First-principles data

TaNbCN (Pmm2, no. 25), lead atom occupying a niobium lattice site, 1 in 8 by r²SCAN -> density of states within about 0.4 eV of the Fermi level 0.372 states/eV per atom
HfTiSe2Te2 (Pm, no. 6), chlorine atom occupying a tellurium lattice site (next to 1 Hf and 2 Ti), 1 in 8 by r2SCAN+D3(BJ) -> density of states within about 0.4 eV of the Fermi level 0.411 states/eV per atom
CGeSi6 (P3m1, no. 156) by GFN1-xTB (tight binding) -> density of states within about 0.4 eV of the Fermi level 0.123 states/eV per atom
Pt3TeS3Se2 (Cm, no. 8) by GGA-PBE (remark: doubtful) -> density of states within about 0.4 eV of the Fermi level 0.225 states/eV per atom
TiTaSi4 (F222, no. 22), niobium atom occupying a titanium lattice site, 1 in 6 by r²SCAN -> density of states within about 0.4 eV of the Fermi level 0.272 states/eV per atom
Cr5NbC6 (Pmmm) by DFT-LDA -> density of states within about 0.4 eV of the Fermi level 0.847 states/eV per atom, spin polarisation near the Fermi level 26.16 %, largest spin moment on one atom 0.916 μB
SrPd2Ge2 (I4/mmm, no. 139), gold atom occupying a palladium lattice site, 1 in 10 by vdW-DF-cx -> density of states within about 0.4 eV of the Fermi level 0.516 states/eV per atom
A15 V3Al, gallium atom occupying an aluminum lattice site, 25% Ga by r²SCAN (remark: doubtful) -> density of states within about 0.4 eV of the Fermi level 1.149 states/eV per atom, spin polarisation near the Fermi level -21.28 %, net spin moment of the cell 7.279 μB